Calculated properties

potassium silver carbide (KAgC$_{2}$) (P4/mmm, tetragonal), neutral point defect Ag$_{K}$, relative to the pure elements, supercell of 32 atoms
functional: GGA-PBEsol
E$_{form}$: 2.94 eV

lanthanum ruthenium iridium phosphide (LaRuIrP$_{2}$) (P4/nmm, tetragonal), (100) surface plane, 6.3 Å thick film
functional: r²SCAN
average nearest-neighbour interatomic distance: 2.468 Å
film thickness measured between the outermost atomic centers: 4.502 Å
minimum nearest-neighbour distance: 2.269 Å

AuCd-type MoPt(110), 4.6 Å thick film
functional: GGA-PBEsol
near-Fermi-level density of states (DOS, window half-width ≈ 0.2 eV): 1.036 states/eV per atom

Ba7Al13 (P-3m1), K substituting for Ba (site 2 of 4), 1 in 14
functional: HSE
remark: doubtful: this method may have relaxed the cell to another structure than the given one
near-Fermi-level density of states (DOS, window half-width ≈ 0.4 eV): 0.331 states/eV per atom

SrLaAgS$_{2}$Te (Cmcm, orthorhombic), neutral point defect Te$_{i}$, relative to the pure elements, supercell of 36 atoms
functional: r²SCAN
E$_{form}$: 1.10 eV

intermetallic Zr$_{2}$In$_{9}$ (P$\bar{3}$, trigonal)
functional: r²SCAN
near-Fermi-level density of states (DOS, window half-width ≈ 0.4 eV): 0.413 states/eV per atom

A15 V$_{3}$Sn, point defect In$_{V}$, 1/24 substitution
functional: GGA-PBEsol
near-Fermi-level density of states (DOS, window half-width ≈ 0.4 eV): 1.093 states/eV per atom

Cs2IrF2Br4 (C2/m), Al substituting for Ir, 1 in 4
functional: vdW-DF-C09
net spin magnetization integrated over the cell: 3.983 Bohr magnetons
highest spin moment of any atom: 0.774 Bohr magnetons

Pt$_{2}$SSe$_{3}$, point defect Sb$_{Se}$ (site 5 of 6) in a sheet, dopant: Sb, 5.56%
functional: GGA-PBEsol
remark: doubtful
work function: 5.74 eV

sodium niobate (R3c, rhombohedral)
functional: DD-RSH-CAM
theoretical E$_{g}$: 5.37 eV
experimental value: NaNbO3 (Pbcm): band gap = 3.48 eV

VRh2Ga (I4/mmm)
functional: r2SCAN+D3(BJ)-ATM
enthalpy of formation: -0.62 eV per atom

hafnium nickel arsenide (HfNi$_{2}$As$_{2}$) (P$\bar{3}$m1, trigonal)
functional: HSE
theoretical E$_{g}$: 0.00 eV

intermetallic Sc$_{3}$Rh$_{2}$Al(110) (P4/mmm, tetragonal), 6.8 Å thick film
functional: r²SCAN
average nearest-neighbour interatomic distance: 2.732 Å
film thickness measured between the outermost atomic centers: 4.730 Å
minimum nearest-neighbour distance: 2.598 Å

intermetallic NiCuAl$_{3}$ (R3m, rhombohedral)
functional: SevenNet-0 (machine-learned potential)
bulk elastic modulus: 116 GPa

BaBiO3 (P-1), Se substituting for Bi (site 2 of 2), 1 in 6
functional: GGA-PBEsol
lattice constant a: 6.091 Å
b-axis lattice constant: 6.093 Å
length of lattice vector c: 6.124 Å
volume change per atom: -1.589 %

intermetallic VPt$_{2}$Ni (F222, orthorhombic)
functional: r²SCAN
volume per atom: 13.5 Å^3/atom

Mg2SnSiP4 (I-4), Ga substituting for Sn, 1 in 8
functional: MS1
theoretical largest spacing between adjacent energy levels near the Fermi level: 2.120 eV
theoretical HOMO-LUMO energy gap ΔE$_{HL}$: 0.000 eV

Mg$_{2}$Cd$_{3}$STe$_{4}$(010) (Cm, monoclinic), 9.0 Å thick film
functional: GGA-PBEsol
electron affinity: 3.74 eV

ScBiS3 (P21/m)
functional: r2SCAN+SOC
orientationally averaged effective hole mass (harmonic average): 0.671 m_e

intermetallic Ni$_{2}$CuAl$_{4}$(11$\bar{2}$0) (R$\bar{3}$m, rhombohedral), 4.1 Å thick film
functional: HSE
theoretical E$_{g}$: 0.00 eV

eitelite Na$_{2}$MgC$_{2}$O$_{6}$, point defect B$_{C}$, 1/8 substitution
functional: PET-OMat-S (machine-learned potential)
substitution energy E$_{sub}$: -1.08 eV

Cd5Zn2Te7 (R3m), neutral Te interstitial, 42-atom cell, from the pure elements
functional: r2SCAN+SOC
remark: doubtful: it includes the strain energy of another functional's geometry
E$_{form}$: 1.55 eV

strontium copper nickel fluoride (SrCuNiF$_{6}$) (C2, monoclinic), neutral point defect Vac$_{F}$ (site 3 of 3), relative to the pure elements, supercell of 27 atoms
functional: r2SCAN+rVV10
E$_{form}$: 4.48 eV

KTlO (C2/m), (010) surface, 5.4 Å film
functional: MACE-MPA-0 (machine-learned potential)
surface formation energy: 0.31 J/m^2

ZrCoBC, (100) film, about 10 Å thick (on the ordered crystal's own axes), with Mn for the outermost Co
functional: r²SCAN
net spin moment: 0.24 μ_B/atom

cesium rubidium tin oxide (CsRbSn$_{2}$O$_{3}$) (R$\bar{3}$m, rhombohedral), point defect S$_{O}$, 1/12 substitution
functional: GGA-PBEsol
substitution energy E$_{sub}$: 2.02 eV

intermetallic Au$_{2}$Ag$_{3}$(001) (C2/m, monoclinic), 9.1 Å thick film
functional: r2SCAN+SOC
theoretical E$_{g}$: 0.00 eV

intermetallic Mn$_{3}$Fe$_{5}$(11$\bar{2}$0) (R$\bar{3}$m, rhombohedral), 3.6 Å thick film
functional: GGA-PBEsol
remark: not the ground state; doubtful
surface formation energy: 3.56 J/m^2

intermetallic IrCo$_{3}$Ni (R3m, rhombohedral)
functional: r²SCAN
net spin moment: 1.39 μ_B/atom

strontium scandium palladium phosphide (Sr$_{2}$ScPd$_{7}$P$_{3}$) (I$\bar{4}$m2, tetragonal), neutral point defect Vac$_{P}$ (5-fold site), simulation box of 26 atoms
functional: HSE
near-Fermi-level density of states (DOS, window half-width ≈ 0.4 eV): 0.342 states/eV per atom

RbLi2BiCl6 (R-3), Bi-site Si, 1 out of 4
functional: HSE
substitution energy E$_{sub}$: 1.49 eV

barium nickel fluoride (Ba$_{2}$NiF$_{6}$), (0001) slab, roughly 9 angstroms thick, using the ordered phase's crystallographic axes, outermost barium atoms replaced by lead
functional: HSE
ionization energy: 7.80 eV